DFT results

Fd-3m diamond containing 1.4×10²¹ cm⁻³ of substitutional B (0.781% of all C sites), neutral dopant in a -43m configuration, repeated periodically, cell clamped at the dopant-free r2SCAN lattice; r²SCAN (remark: not checked against measurements); average B nearest-neighbor distance 1.579 Å; B displacement from the substitutional site 0.00 Å; mean bond distance between the atom to be replaced and its first neighbours in the perfect host crystal 1.541 Å